Within rev-vdW-DF2, NH3 on F/Ir(111) at an F precoverage of 13.6 atoms/nm² (lateral cell area: 1.03 nm²) is found to have a shortest bond from adsorbate N to surface Ir of 2.09 Å and a N-H bond length within the adsorbate of 1.03 Å.